First-principles data

formula; symmetry; case; functional; computed electronic band gap [eV]
HfSi₂O₆; No. 21; +1% uniaxial strain along [010]; HSE06@PBE; 6.6